Computed values

YAuIn (P31m), neutral antisite Y on the In sublattice, 27-atom cell, μ_i = μ_i(pure element) by PBEsol -> E_form 0.59 eV
BaGeP2 (I-42d), neutral Ge vacancy, 32-atom cell, μ_i = μ_i(pure element) by PBEsol -> E_form 2.40 eV
Sc4TiAl3 (P4/mmm), neutral antisite Ti on the Al sublattice (site 1 of 3), 32-atom cell, μ_i = μ_i(pure element) by PET-OMat-S (machine-learned potential) -> E_form 1.32 eV
In3Ga5N8 (Cm), neutral H in an interstitial position, 32-atom cell, μ_i = μ_i(pure element) by r2SCAN+rVV10 (remark: doubtful: it includes the strain energy of another functional's geometry) -> E_form 1.82 eV
Sc4In3AlN8 (Pm), neutral N vacancy (next to 1 Al and 5 Sc), 32-atom cell, μ_i = μ_i(pure element) by optPBE-vdW (remark: doubtful: it includes the strain energy of another functional's geometry) -> E_form 4.25 eV
Rh3Ni (I4/mmm), neutral Ni vacancy, 32-atom simulation cell, Rh-rich chemical potentials by HSE06 (remark: doubtful: it includes the strain energy of another functional's geometry) -> E_form 1.40 eV
Li2PdBr6 (P-31m), neutral antisite Li on the Br sublattice, 27-atom cell, μ_i = μ_i(pure element) by r2SCAN+rVV10 -> E_form -1.31 eV
LiBa3Ru2O9 (P-3m1), neutral Ba vacancy (site 1 of 2), 30-atom cell, μ_i = μ_i(pure element) by r2SCAN+rVV10 -> E_form 8.35 eV
V12AuGa3 (Pmmm), neutral Ga vacancy (site 2 of 2), 32-atom cell, μ_i = μ_i(pure element) by PBEsol -> E_form 3.90 eV
K2CuBr3 (Pnma), neutral K interstitial, 48-atom cell, from the pure elements by r²SCAN (remark: doubtful) -> E_form 1.22 eV
SnPt2S2Se4 (Cm), neutral Se vacancy (site 2 of 4), 36-atom cell, from the pure elements by rVV10 -> E_form 1.78 eV
TiPtSi (Pnma), neutral Ti-on-Si antisite, 24-atom cell, from the pure elements by PBEsol -> E_form 2.65 eV
Mn7Fe (Fm-3m), neutral Fe-on-Mn antisite (next to 12 Mn), 32-atom cell, Fe-rich by PBEsol -> E_form -0.04 eV
Nb13W3 (Amm2), neutral Nb vacancy (site 2 of 7), 32-atom simulation cell, Nb-rich chemical potentials by r²SCAN -> E_form 3.04 eV
MgSc3Au2 (P4/mmm), neutral Sc vacancy (13-fold site), 54-atom cell, μ_i = μ_i(pure element) by vdW-DF-C09 (remark: doubtful: it includes the strain energy of another functional's geometry) -> E_form 1.80 eV
HfZr2TaN4 (P3m1), neutral Hf vacancy, 32-atom cell, μ_i = μ_i(pure element) by mBEEF (remark: doubtful: it includes the strain energy of another functional's geometry) -> E_form 2.27 eV
La2Rh4Ge3Si (P-4m2), neutral antisite Ge on the Si sublattice, 40-atom cell, μ_i = μ_i(pure element) by vdW-DF3-opt2 (remark: doubtful: it includes the strain energy of another functional's geometry) -> E_form 0.24 eV
CaLa2InO (P4/mmm), neutral antisite In on the La sublattice, 30-atom cell, μ_i = μ_i(pure element) by r²SCAN -> E_form 1.54 eV
Y3ZrO (Pm-3m), neutral Y interstitial, 40-atom cell, μ_i = μ_i(pure element) by BLYP (remark: doubtful: it includes the strain energy of another functional's geometry) -> E_form 4.23 eV
PdSn6Bi2 (P31m), neutral Bi interstitial, 27-atom cell, μ_i = μ_i(pure element) by SevenNet-l3i5 (machine-learned potential) (remark: doubtful: a label or description may not fit the structure that was computed) -> E_form 0.52 eV
Sn3Ge4Si5 (Cm), neutral Ge vacancy (site 3 of 4), 24-atom cell, μ_i = μ_i(pure element) by HSE06 (remark: doubtful: it includes the strain energy of another functional's geometry) -> E_form 2.09 eV
InGa5Se5S (Cm), neutral Ga vacancy (site 2 of 5), 36-atom cell, μ_i = μ_i(pure element) by PET-OMAD-S+D3(BJ) (machine-learned potential) -> E_form 2.78 eV
Cd2Hg2ZnS5 (Cm), neutral antisite Cd on the Hg sublattice (site 1 of 2), 50-atom cell, μ_i = μ_i(pure element) by r2SCAN+SOC (remark: doubtful: it includes the strain energy of another functional's geometry) -> E_form -1.14 eV
Ti2Mo2C3 (R-3m), neutral C vacancy (next to 3 Mo and 3 Ti), 28-atom cell, μ_i = μ_i(pure element) by r2SCAN+D3(BJ)-ATM -> E_form 2.04 eV